Task: estimate the HSE06 result for the (001) surface of SrAg2GeS4 (space group I222) (7.6 Å film).
Answer: nearest-neighbor distance averaged over all atoms 2.407 angstrom, slab thickness between the outermost nuclei 6.538 angstrom and smallest interatomic separation 2.221 angstrom

Q: What does r²SCAN give for the (001) surface of ZrTiN (space group C2/m) (4.9 Å film)?
A: The nearest-neighbor distance averaged over all atoms is 2.137 angstrom, the slab thickness between the outermost nuclei is 2.658 angstrom and the smallest interatomic separation is 2.113 angstrom.